the Ti-Cu-Al compound TiCuAl2 in P-6m2, #187 was studied in DFT (PBEsol), where its formation energy equals -0.25 eV/atom.
Within DFT (PBEsol), the Ti-Co-Ag compound TiCoAg2 in P4mm, #99 is found to have a formation energy of -0.03 eV/atom.
Within DFT (PBEsol), PbGeSeTe in R3m, #160 is found to have a formation energy of -0.29 eV/atom.
Within DFT (PBE), NbSiAs in P4/nmm, #129 is found to have a formation energy of -0.60 eV/atom.
the Sr-Bi compound Sr2Bi in I4/mmm, #139 was studied in r2SCAN meta-GGA, where its formation energy equals -0.94 eV/atom.
Within r2SCAN meta-GGA, the Ti-Li-Al compound TiLi2Al in Fm-3m, #225 is found to have a formation energy of 0.09 eV/atom.
the Ag-In compound Ag2In3 in P-3m1, #164 was studied in MACE-MPA-0 (machine-learned potential), where its formation energy equals 0.00 eV/atom.
calcium thioaluminate (CaAl2S4) in I-4, #82 was studied in PET-OMat-S (machine-learned potential) (remark: doubtful: it relaxed to a cell whose proportions differ from the given one's by over 8%), where its formation energy equals -1.38 eV/atom.
Within PET-MAD-S 1.6 (machine-learned potential), zirconium titanium niobium nitride (ZrTiNb2N4) in I-4m2, #119 is found to have a formation energy of -1.53 eV/atom.
Within DFT (PBEsol), the Ti-Ru-Cu compound Ti2RuCu in P4/mmm, #123 is found to have a formation energy of -0.39 eV/atom.
Cr3Si in Pm-3n was studied in DFT (PBEsol), where its formation energy equals -0.40 eV/atom. In the lab, it shows a formation enthalpy of -0.325 eV/atom (298 K).
Within DFT (PBE), VWSi in F-43m (remark: doubtful: it includes the strain energy of another functional's geometry) is found to have a formation energy of 0.56 eV/atom.
Within PET-OMAD-S (machine-learned potential), indium aluminum nitride (In2AlN3) in P-3m1, #164 is found to have a formation energy of -0.24 eV/atom.
Sn7Si in P-43m was studied in DFT (PBEsol), where its formation energy equals 0.05 eV/atom.
magnesium cadmium sulfide (MgCd2S3) in P3m1, #156 was studied in PET-OMAD-S (machine-learned potential), where its formation energy equals -0.89 eV/atom.
the Nb-Cu compound NbCu in P63/mmc, #194 was studied in r2SCAN meta-GGA, where its formation energy equals 0.56 eV/atom.